DFT results

monoclinic La2PtO5 in No. 15; r²SCAN; crystal density: 8.03 g cm⁻³; energy above the convex hull of competing phases: 60 meV atom⁻¹; cohesive energy E_c: 6.03 eV atom⁻¹
monoclinic Ca2Pt2O5 in No. 14; r²SCAN; crystal density: 8.13 g cm⁻³; cohesive energy E_c: 5.14 eV atom⁻¹
monoclinic BiGa2O5 in No. 15; r2SCAN+rVV10; crystal density: 7.64 g cm⁻³; energy above the convex hull of competing phases: 66 meV atom⁻¹; cohesive energy E_c: 4.57 eV atom⁻¹
Ni5P4 in R3m; r²SCAN; crystal density: 6.45 g cm⁻³; cohesive energy E_c: 4.49 eV atom⁻¹; density of states at the Fermi energy: 0.322 per eV per atom
trigonal Na3Sc2TiSe6 in No. 164; r²SCAN; crystal density: 4.20 g cm⁻³; energy above the convex hull of competing phases: 6 meV atom⁻¹; cohesive energy E_c: 4.28 eV atom⁻¹; density of states at the Fermi energy: 0.11 per eV per atom
hexagonal TaWMn3Ge in No. 186; r²SCAN; crystal density: 12.35 g cm⁻³; energy above the convex hull of competing phases: 75 meV atom⁻¹; cohesive energy E_c: 5.01 eV atom⁻¹; density of states at the Fermi energy: 0.69 per eV per atom
monoclinic Ga2ZrO5 in No. 13; r²SCAN; crystal density: 6.36 g cm⁻³; energy above the convex hull of competing phases: 37 meV atom⁻¹; cohesive energy E_c: 5.87 eV atom⁻¹
monoclinic BiAuHfTe4 in No. 9; r2SCAN+rVV10; crystal density: 8.11 g cm⁻³; energy above the convex hull of competing phases: 73 meV atom⁻¹; cohesive energy E_c: 3.75 eV atom⁻¹
hexagonal ZnHfO3 in No. 186; r²SCAN; crystal density: 8.26 g cm⁻³; energy above the convex hull of competing phases: 151 meV atom⁻¹; cohesive energy E_c: 6.06 eV atom⁻¹
BiCuO3 in Fd-3m; r2SCAN+U; crystal density: 8.54 g cm⁻³; energy above the convex hull of competing phases: 427 meV atom⁻¹; density of states at the Fermi energy: 0.30 per eV per atom
Li3NbO4 in P-1; r²SCAN; crystal density: 3.32 g cm⁻³; energy above the convex hull of competing phases: 67 meV atom⁻¹; cohesive energy E_c: 5.38 eV atom⁻¹
orthorhombic Ti5B9C in No. 38; r²SCAN; crystal density: 4.60 g cm⁻³; energy above the convex hull of competing phases: 62 meV atom⁻¹; cohesive energy E_c: 6.79 eV atom⁻¹; density of states at the Fermi energy: 0.21 per eV per atom
MnCo4Al3 in Pmmm; r²SCAN; crystal density: 6.71 g cm⁻³; energy above the convex hull of competing phases: 20 meV atom⁻¹; cohesive energy E_c: 4.54 eV atom⁻¹; density of states at the Fermi energy: 0.33 per eV per atom
cubic BaFe6O10 in No. 196; r2SCAN+U; crystal density: 3.97 g cm⁻³; energy above the convex hull of competing phases: 123 meV atom⁻¹
rhombohedral Ni4Fe2O11 in No. 160; r2SCAN+U; crystal density: 4.75 g cm⁻³; energy above the convex hull of competing phases: 174 meV atom⁻¹
rhombohedral SbAs in No. 166; r2SCAN+D4; crystal density: 5.77 g cm⁻³; density of states at the Fermi energy: 0.13 per eV per atom; vs observed: SbAs (hexagonal, R-3m): density 6 g/cm³ (298 K)
cubic Co10AlB3 in No. 225; r²SCAN; crystal density: 7.79 g cm⁻³; energy above the convex hull of competing phases: 65 meV atom⁻¹; cohesive energy E_c: 5.09 eV atom⁻¹; density of states at the Fermi energy: 0.92 per eV per atom
monoclinic Sr5VSb4 in No. 5; r²SCAN; crystal density: 4.78 g cm⁻³; energy above the convex hull of competing phases: 51 meV atom⁻¹; cohesive energy E_c: 3.46 eV atom⁻¹
monoclinic SrCrCoPdP3 in No. 7; r²SCAN; crystal density: 5.59 g cm⁻³; energy above the convex hull of competing phases: 94 meV atom⁻¹; cohesive energy E_c: 4.17 eV atom⁻¹; density of states at the Fermi energy: 0.38 per eV per atom
BiSc2O5 in C2/c; r2SCAN+rVV10; crystal density: 5.88 g cm⁻³; energy above the convex hull of competing phases: 66 meV atom⁻¹; cohesive energy E_c: 5.97 eV atom⁻¹
monoclinic Sc3O4 in No. 15; r²SCAN; crystal density: 3.77 g cm⁻³; energy above the convex hull of competing phases: 88 meV atom⁻¹; cohesive energy E_c: 6.94 eV atom⁻¹
Y3GeTaCl5 in I-4m2; r2SCAN+rVV10; crystal density: 5.02 g cm⁻³; energy above the convex hull of competing phases: 362 meV atom⁻¹; cohesive energy E_c: 4.90 eV atom⁻¹; density of states at the Fermi energy: 0.24 per eV per atom
Cu5ScO4 in P4/mmm; r²SCAN; crystal density: 6.26 g cm⁻³; energy above the convex hull of competing phases: 235 meV atom⁻¹; cohesive energy E_c: 4.60 eV atom⁻¹; density of states at the Fermi energy: 0.17 per eV per atom
cubic Mn22GaB6 in No. 225; r²SCAN; crystal density: 6.96 g cm⁻³; energy above the convex hull of competing phases: 40 meV atom⁻¹; cohesive energy E_c: 4.01 eV atom⁻¹; density of states at the Fermi energy: 0.45 per eV per atom